Simulation summary

* ordered AgGaTe$_{1.5}$S$_{0.5}$ in No. 5, (110) slab, Ag termination above Te, from the bulk band edges: HSE06 electron affinity χ 3.88 eV
* Sc6Zn5Sn in Cmmm, (100) surface, ending in Sc6Zn5Sn over Sc6Zn5Sn: r²SCAN vacuum work function 3.92 eV
* chalcopyrite cadmium germanium phosphide in No. 122, (101) slab, a half-occupied layer of P termination above Cd, from the bulk band edges: r²SCAN electron affinity χ 3.60 eV; vs observed: CdGeP2 (chalcopyrite, I-42d): electron affinity = 3.98 eV
* Bi10O12(SeO4)3 in C2, F on O's site, site 4c at 0.22 0.28 0.31, in equilibrium with the phases into which the crystal would decompose: r²SCAN with HSE06 band edges energy of defect formation with the Fermi level at the gap centre 0.24 eV
* InAlP2 in P-4m2, interstitial Al: r²SCAN with HSE06 band edges (remark: further charges may be stable) transition level ε(+3/+2) measured from the VBM 1.04 eV, transition level ε(+3/+2) measured down from the CBM 1.23 eV, transition level ε(+2/+1) measured from the VBM 1.43 eV, transition level ε(+2/+1) measured down from the CBM 0.84 eV, transition level ε(+1/-1) measured from the VBM 2.03 eV, transition level ε(+1/-1) measured down from the CBM 0.24 eV
* selenium monosulfide in No. 1, (001) slab, a half-occupied layer of Se termination above Se, S and Se, from the bulk band edges: r²SCAN+rVV10 IP 5.35 eV
* PtGe2 in Pnnm, (010) surface, ending in Ge over Pt: r²SCAN change in distance of the outermost Ge atoms from the slab midplane on relaxation -0.10 Å
* Ba$_{2}$CaC$_{6}$O$_{6}$N$_{6}$ in No. 148, substitutional Si impurity at the N site (Si$_{N}$): HSE06 transition level ε(0/-1) measured from the VBM 3.45 eV, transition level ε(0/-1) measured down from the CBM 2.58 eV